{"formula": "Rh", "sg": "Fm-3m, #225", "case": "cleavage fracture on a (111) plane decorated with Ti_Rh substitutional defects, 4.0 Ti per nm² or 1 per 4 primitive cells of the plane, neutral cell, cut between atomic planes 2.19 Å apart", "xc": "DFT (r2SCAN)", "remark": "r2SCAN probably overstates the clean faces' magnetism", "rigid decohesion energy at an opening of 2.2 Å [J/m2]": 4.491, "unrelaxed cleavage energy at full separation [J/m2]": 4.869}